Calculated properties

According to G0W0@ωB97X-D3(BJ)//ωB97X-D3(BJ), gaseous Ni(CO)3(PH3) (name: tricarbonyl(phosphine)nickel) (remark: not checked against measurements) has a binding energy of occupied level 7, counted from the highest, with levels of like energy grouped of 15.8 eV, a binding energy of occupied level 8, counted from the highest, with levels of like energy grouped of 16.1 eV, a binding energy of occupied level 9, counted from the highest, with levels of like energy grouped of 18.8 eV, a binding energy of occupied level 10, counted from the highest, with levels of like energy grouped of 19.0 eV, a binding energy of occupied level 11, counted from the highest, with levels of like energy grouped of 21.6 eV and a binding energy of occupied level 12, counted from the highest, with levels of like energy grouped of 34.8 eV.
According to r2SCAN, a Ga atom (bonded to 4 O; 3.09 Å from the defect) at interstitial H (charge +1; as a hydroxyl; nearest metals Zn at 2.3 Å, Ga at 2.5 Å, Ga at 2.6 Å, Zn at 2.7 Å and Ga at 3.1 Å) in amorphous In-Ga-Zn oxide (In:Ga:Zn = 1:3:6) (remark: such values missed their lab check; a learned potential made the glass) has a gallium-71 quadrupolar coupling C_Q of 15.9 MHz and a quadrupole asymmetry parameter η of 0.51.
According to optB88-vdW//rev-vdW-DF2, I transfer from adsorbed CH₃CH₂I to the surface, leaving adsorbed C₂H₅, on Ru(0001) already bearing 1.9 MeCp ligands per square nanometer (surface cell area 1.59 nm²) (remark: the same calculation in rev-vdW-DF2 missed its lab check on clean surfaces' barriers; further bonds break past the saddle) has an intrinsic activation energy of the surface step, from the adsorbed reactant of 0.10 eV and a reverse activation barrier from the separately adsorbed products of 1.63 eV.
At the rev-vdW-DF2 level, the band of the Si-O stretch of OH bonded to Si (mixed with the motion of the slab's own bonds; the higher in wavenumber of 2 such; 2 modes per cell) at the reacting site before the step O-HfCl3* + N2H4 → O-HfCl2(NHNH2)* + HCl (earlier: HfCl4 binds at O-H and loses Cl as HCl) on α-cristobalite SiO2(101) with 4.9 single silanols per nm² (1.6 nm² cell) (remark: such values missed their lab check in r2SCAN+rVV10) shows an intensity-weighted band centre (harmonic) of 958 cm-1.
At the TASK level, V_Al near the Al₀.₂₅Ga₀.₇₅N/GaN(0001) interface, with the Al₀.₂₅Ga₀.₇₅N pseudomorphic (6.1 Å into the Al₀.₂₅Ga₀.₇₅N from interface 2, the N-face (000-1) of GaN against Al₀.₂₅Ga₀.₇₅N, site bonded to 4 N) (remark: one site in one model; one charge is only metastable; the defect moves or rebonds away from this site; a broken-symmetry spin state; the same calculation in HSE06 missed its lab check) shows a Fermi level position above the GaN VBM where the stable charge state changes between +2 and +1 of -0.32 eV.
At the rev-vdW-DF2 level, an ordered monolayer of the carboxylic acid C8H8O2 (R-COOH → RCOO* + H*, R = benzyl, H* on a surface anion) on adsorbate-free AlN(10-10) (3.24 molecules/nm², 1 per cell) (remark: not checked against measurements) shows an energy change per molecule on reaction of the gas with the uncoated surface (negative if energy is released) of -4.99 eV and a grafting energy per unit area from the vapour onto the ungrafted surface (negative = favourable) of -16.2 eV/nm².
At the PBEsol level, the band of the S-H stretch of hydrogen-bonded SH2 bonded to Zn (the lower in wavenumber of 2 such; one mode per cell) at the reacting site before the step S-H* + MoO2Cl2 → S-MoO2Cl* + HCl on zinc-blende ZnS(110), with one H2S for each top Zn, a third of them split into SH and H (1.2 nm² cell) (remark: not checked against measurements; rough, from few k-points) shows an IR intensity per cell summed over both in-plane directions of 2400 km/mol.
According to B3LYP-D4/C-PCM, the third transition state in the aqueous cleavage of the Si-O bond of Si(OH)2F-OH by water (helped by H3PO4) (3 further explicit waters, etchant at 1 mol/L, associative path; at this point: H transfer) has a length of the Si–O bond to the leaving group of 1.790 Å and a magnitude of the imaginary wavenumber of 545 cm-1.
According to RPBE//rev-vdW-DF2, the overall reaction WBr₅(g) + (5/2) BH₃(g) → W(s) + (5/2) BHBr₂(g) + (5/2) H₂(g) (remark: this method missed its lab check, putting depositions too far uphill) has a reaction energy without zero-point or thermal corrections of -2.80 eV, a reaction free energy at 200 °C with each gas at 1 bar of -3.75 eV, a reaction free energy at 300 °C with each gas at 1 bar of -3.91 eV and a reaction free energy at 400 °C with each gas at 1 bar of -4.08 eV.
According to RPBE//r2SCAN+rVV10, the reaction O-H* + VOCl3 → O-VOCl2* + HCl (first ligand exchange) on hydroxylated α-Al2O3(0001), with 15.3 bridging OH per nm² (1.37 nm² cell) (remark: r2SCAN+rVV10 missed its lab check on barriers; a higher saddle may lie on the way; the saddle covers only a later part of the step) has a barrier height with respect to the start of the path of 0.17 eV and a relative energy of the transition state (zero = separated reactants) of 0.62 eV.
According to r2SCAN, polar orthorhombic (Pca21) Hf0.5Zr0.5O2 with Sr on 3.12% of the cation sites and compensating vacancies on 1.56% of the O sites ((001) film at -3% biaxial strain, one quasi-random Zr16Hf15SrO63 cell, uniform polarization reversal through the tetragonal structure) (remark: the same calculation in r2SCAN+rVV10 missed its lab check; real films switch at far lower fields) has an intrinsic coercive field for forward switching, from the steepest slope of the energy path of 11.6 MV/cm and an intrinsic coercive field for backward switching, from the steepest slope of the energy path of 6.6 MV/cm.
At the RPBE//r2SCAN+rVV10 level, the reaction Si2H6(g) + H* → Si2H5* + H2(g) (exchange with a surface group; the molecule's Si atom gives one of its own H atoms to the leaving group, and takes the surface's) at a surface Ge atom on H-terminated Ge(110) (1.36 nm² surface cell) (remark: not checked against measurements) shows an E_ads before reaction (negative = bound) of 0.13 eV, an E(separated products) − E(separated reactants) of 0.06 eV, a ΔE_rxn from the separated reactants to the adsorbed products, prior to desorption of 0.05 eV and an energy needed to release the adsorbed product into the gas phase of 0.00 eV.
At the HSE06 level, near-interfacial interstitial C in a stack of nitrided SiO₂ on the polar faces of 4H-SiC (5.6 Å into the amorphous SiO2 from interface 1, the Si face, (0001), of 4H-SiC against nitrided SiO2, bonded to 1 O + 1 Si at charge +2, bonded to 1 O + 2 Si at charge -1) (remark: one site in one model; one charge is only metastable; includes a wider rearrangement of the stack; this method missed its lab check) shows a trap energy E_T − E_V for the +1/0 transition, with E_V of 4H-SiC of -0.18 eV, a +1/0 defect level measured down from the conduction-band bottom of 4H-SiC of 3.31 eV, a Fermi level above the amorphous SiO₂ VBM at which charge states +1 and 0 have equal formation energy of 2.33 eV, a (+1/0) charge transition level below the CBM of amorphous SiO₂ of 5.14 eV, a trap energy E_T − E_V for the 0/-1 transition, with E_V of 4H-SiC of 3.18 eV and a 0/-1 defect level measured down from the conduction-band bottom of 4H-SiC of -0.05 eV.
According to LAK on r2SCAN geometries, a Ga atom (neighbours O at 1.83, 1.90, 1.93 and 2.01 Å; nearest metal Ga at 2.88 Å; 1.76 Å from the defect) at an O vacancy (charge +1; the missing O was bonded to 2 Ga and 1 Zn; nearest metals Ga at 1.7 Å, Ga at 1.8 Å, Zn at 2.1 Å, Zn at 3.1 Å and Ga at 3.3 Å) in amorphous GaZnO_x (Ga/Zn = 2/1) (remark: not checked against measurements; a learned potential made the glass; the isotropic part lacks core polarization; this form is never the stable one in HSE06) has an isotropic hyperfine parameter for ⁶⁹Ga of 457 MHz, a smallest-magnitude principal component of the ⁶⁹Ga HFC tensor of 427 MHz, an intermediate-magnitude principal value of the ⁶⁹Ga hyperfine tensor of 429 MHz and a ⁶⁹Ga hyperfine principal value (largest in magnitude) of 514 MHz.
At the rev-vdW-DF2 level, the band of the antisymmetric C-H stretch of CH3 bonded to N (the highest in wavenumber of 3 such; 3 modes per cell) at the reacting site after the step Si-H* + Hf(NMe2)4 → Si-Hf(NMe2)3* + HNMe2 on 4H-SiC(0001), with one H on each top Si atom (1.0 nm² cell) (remark: the product may have lower forms) shows an intensity-weighted band centre (harmonic) of 3035 cm-1.
According to HSE06, the Ru_Ga defect in luzonite-type Ga₀.₇₅Al₀.₂₅As (atomically ordered alloy) (remark: less sure for a partly filled d or f shell; a charge may not be stable) has a double acceptor level (−1/−2) above E_v of 1.59 eV and a double acceptor level (−1/−2) below E_c of 0.08 eV.
According to DD-r2SCAN, the Al_La–N_O center in hexagonal lanthanum oxide in P-3m1, no. 164 (ground-state configuration in each charge state) (remark: not checked against measurements) has a trace of the relaxation volume tensor for q = +4, E_F at the VBM of 8.7 Å^3 and an Ω_rel for q = +4 with E_F at the conduction-band minimum of 10.7 Å^3.
At the rev-vdW-DF2 level, the reaction Ni(Me-amd)2* → Ni(CH3NC(CH3)NCH2)(Me-amd)* + H* on Al/Ni-terminated NiAl(110) precovered with 7.3 CH3 per nm² (1.64 nm² cell, Me-amd: N,N'-dimethylacetamidinate) (remark: this method missed its lab check on clean surfaces' barriers; the barrier may be far too high, as the path may not begin at the reactant's lowest pose; the surface itself rearranges; the layer rearranges into a higher form than its reference, and a lower one may exist) shows an E_TS relative to the gas-phase reactant of 0.39 eV.
At the rev-vdW-DF2 level, O2 adsorbed on Rh(211) precovered with 5.6 Cl per nm² (1.07 nm² cell) (remark: this method missed its lab check on clean surfaces; an adsorbed state may be short-lived) shows an E_ads (negative if bound) of -1.08 eV.
According to HSE06+D3(BJ)//r2SCAN+rVV10, a 2-atom Ag cluster on β-Si3N4(10-10) with 4.5 NH2 and 4.5 NH per nm² (lowest form found, unreacted with the surface) (remark: the same calculation in r2SCAN+rVV10 missed its lab check; may include a change of the surface itself) has an E_b = [n E_adatom/slab − E_cluster/slab − (n − 1) E_slab]/n of 1.06 eV, a detachment energy of one atom to an isolated adatom of 2.12 eV and a binding energy per atom relative to free atoms (positive = bound) of 1.66 eV.
According to RPBE//rev-vdW-DF2, the reaction Mo((CH3)3CN)2(N(CH3)2)2* → Mo((CH3)3CN)(N(CH3)2)2* + (CH3)3CN* on Si-terminated tetragonal MoSi2(112) precovered with 4.8 H per nm² (surface cell area 1.65 nm²) has an E_TS relative to the gas-phase reactant of 2.35 eV.
At the r2SCAN level, Os diffusion by exchange with a vacancy in Ta₂C (tantalum hemicarbide) in P-3m1, no. 164 (replacing tantalum, with a tantalum-site vacancy as its partner) (remark: this method missed its lab check) shows an extrinsic diffusion activation energy (fixed vacancy concentration) of 2.94 eV.
According to RPBE//rev-vdW-DF2, Al(CH3)3 adsorbed on Al-terminated RuAl(100) precovered with 2.5 Me-amd per nm² (1.61 nm² cell, Me-amd: N,N'-dimethylacetamidinate) (remark: the same calculation in rev-vdW-DF2 missed its lab check on clean surfaces) has an E_ads (negative if bound) of 1.04 eV.
According to rev-vdW-DF2, cyclo[C(CHCH2)CHCHCHCH] adsorbed on Ru/Si-terminated CsCl-type RuSi(110) precovered with 14.4 Si per nm² (surface cell area 0.97 nm²) (remark: the surface itself rearranges; the layer rearranges into a higher form than its reference, and a lower one may exist) has a net adsorbate charge (Bader partitioning of the electron density) of -2.70 e, an adsorption-induced work function shift Δφ of -0.39 eV and a top harmonic vibrational frequency of the adsorbed species of 3075 cm-1.
At the harmonic transition-state theory on optB88-vdW//rev-vdW-DF2 level, the reaction Al(CH3)F* → AlF* + CH3* on Al-terminated D023-ZrAl3(110) (remark: the same calculation in rev-vdW-DF2 missed its lab check on barriers) shows a log10(k_1/s⁻¹), forward step, T = 200 °C of 6.8, a log10(k_1/s⁻¹), forward step, T = 300 °C of 7.8, a log10(k_1/s⁻¹), forward step, T = 400 °C of 8.5 and a log10 of the reverse rate coefficient in s⁻¹ per surface site at 300 °C, for unit coverages of the reacting species of 12.5.
According to PBEsol (partly with r2SCAN force constants) + T-matrix and Boltzmann transport, the Re_In defect in ZnInGaO₄ (indium gallium zinc oxide) in R3m, no. 160 (ordered structure, charge state +1, 3 unpaired electrons, phonon-carrier scattering neglected, defect concentration 1×10²⁰ cm⁻³, T = 300 K, RTA) (remark: the same calculation in r2SCAN missed its lab check on dopants that give free carriers; the defect's scattering is probably a little low; leaves out scattering by the defect's spin or reorientation; the real, disordered material conducts heat much less well) has a frequency up to which the spectral thermal conductivity integrates to 50% of κ_lat of 1.6 THz and a cutoff phonon mean free path for 50% accumulation of κ_lat of 180 nm.
According to LC-ωPBE-D3(BJ)/SMD//B3LYP-D4, the wet-etch step in which HF and H₃O⁺ in water jointly break the Zr-O bond of the ZrO₂ cluster model Zr(OH)₂F-OZr(OH)₃ (route starting with metal binding of the new group, in 1 M pre-associated etchant with 3 extra explicit solvent waters) (remark: this method missed its lab check; the change with temperature is unreliable; the metal has fewer neighbors than in many solids, so may react far more easily than its film; the metal may hold too few waters; ωB97M-V's barriers on metals are below measured ones; forms with a further bridge, which can be much lower, were left out) has a log10 of the reaction rate per bond in 1/s from the Eyring equation at 80 °C with the preassociated etchant complex at 1 M of 5.0.
At the ωB97M-V/SMD//B3LYP-D4 level, the aqueous cleavage of the Si-N bond of Si(NH2)3-NH2 (a cluster model of silicon nitride) by acid hydrolysis with H3O⁺ (4 further explicit waters, etchant at 1 mol/L, associative path) (remark: this method missed its lab check; in ωB97M-V/SMD it lies below a neighboring minimum, so is no barrier from that side) shows a G(TS2) − G(separated reactants) for H transfer at 25 °C of -20.2 kJ mol⁻¹ and a free energy of the third transition state (2 hydrogen transfers) relative to the isolated reactants at 25 °C of -14.2 kJ mol⁻¹.
At the PBEsol on HSE06 geometries level, the Ta_Zr–Hᵢ center in monoclinic zirconia (charge -1, spin 1/2, about C1 symmetry, nucleus: Zr with 7 O at 2.07 to 2.26 Å, 3.53 Å from the atom with the most spin) (remark: not checked against measurements) shows a quadrupole interaction constant eQV_zz/h for zirconium-91 of -19.8 MHz.
According to PBE0-D3(BJ)/SMD//B3LYP-D4, Si-Ge bond breaking by F⁻(aq) in SiGe modeled as a SiF₃-Ge(GeH₃)₃ cluster (microsolvated by 3 extra waters, 1 mol/L etchant, associative route) (remark: this method missed its lab check) has a Gibbs free energy of the first intermediate (adduct) relative to the separated reactants at 25 °C of -13.6 kJ mol⁻¹, a Gibbs energy of the Si–O bond-forming transition state (TS2) at 25 °C measured from the reactants at infinite separation of 9.1 kJ mol⁻¹, a relative Gibbs energy of the adduct INT2 (25 °C, separated reactants as zero) of -6.4 kJ mol⁻¹, a ΔG(TS3, Si–Ge cleavage) vs. separated reactants at 25 °C of 15.4 kJ mol⁻¹, a relative free energy ΔG of the bond-cleaved intermediate Int3 bearing a new group on the centre at 25 °C (separated reactants taken as zero) of -2.1 kJ mol⁻¹ and a G(TS4) − G(separated reactants) for H transfer at 25 °C of -1.5 kJ mol⁻¹.
According to r2SCAN, the O_F–V_F center in cubic calcium fluoride (charge +1, C2v symmetry, local vibrational mode: the only one) (remark: may lie within the host's longitudinal optical band) has a KE(defect O)/KE(mode) of 0.53, a greater of the fractional contributions to the mode kinetic energy from the 2 Ca neighbours 2.30 Å away from the O of the defect of 0.08, a lesser of the fractional contributions to the mode kinetic energy from the 2 Ca neighbours 2.30 Å away from the O of the defect of 0.07 and an angle between ⟨110⟩ and the displacement of the defect O atom of 0 deg.
According to LC-ωPBE-D3(BJ)/SMD//B3LYP-D4, the aqueous oxidation of the Ge-Si bond of Ge(OH)3-SiH3 (a cluster model of SiGe) by H2O2 with HCl (3 further explicit waters, etchant at 1 mol/L, its parts already together, multistep oxidation) (remark: this method missed its lab check; the change with temperature is unreliable; ωB97M-V's barriers for Ge and SiGe are far above those from measured etch rates) has a log10 of the reaction rate per bond in 1/s from the Eyring equation at 80 °C with the preassociated etchant complex at 1 M of -3.4.